BrCa₂N [R-3m]; r2SCAN; mean on site force constant (Ca): 111 N/m; mean on site force constant (N): 112 N/m; mean on site force constant (Br): 59 N/m
FP₅Sr₈ [I-4]; r²SCAN+rVV10; energy above hull: 49 meV/atom; cohesive energy: 4.00 eV/atom; density: 3.78 g/cm³
CuGaSeTe [I2₁2₁2₁], n-type carriers; HSE06 + SOC; Seebeck coefficient at 300 K (doping 1e+18 per cm³): -223 μV/K; Seebeck coefficient at 300 K (doping 1e+19 per cm³): -78 μV/K; Seebeck coefficient at 300 K (doping 1e+20 per cm³): -50 μV/K
Li2C2 [Immm]; r2SCAN; vibrational free energy (50 K): 85 meV/atom; vibrational free energy (100 K): 84 meV/atom; vibrational free energy (200 K): 78 meV/atom; vibrational free energy (298 K): 65 meV/atom; vibrational free energy (600 K): -11 meV/atom; vibrational free energy (1000 K): -165 meV/atom
Ba2Sr3CaMg2Si4O16 [P3m1]; r2SCAN (remark: has imaginary modes); electronic permittivity: 3.15; refractive index: 1.78; birefringence: 0.041; reflectance below the gap: 0.078; electronic polarisability: 36.1 Å³ per formula unit; highest polar longitudinal frequency: 1083 cm-1
calcium iron fluoride CaFeF₅ [P2₁/c]; r²SCAN+U; rms displacement along one axis at 298 K (Ca): 0.091 Å; rms displacement along one axis at 298 K (Fe): 0.082 Å; rms displacement along one axis at 298 K (F): 0.135 Å
strontium manganese zirconium sulfide Sr₂MnZrS₅ [Cmc2₁]; r2SCAN; computed band gap: 1.1 eV
PtSSi [Pca2₁], calculated at 300 K; r2SCAN; lattice thermal conductivity (a): 38 W/(m K); lattice thermal conductivity (b): 26 W/(m K); lattice thermal conductivity (c): 41 W/(m K)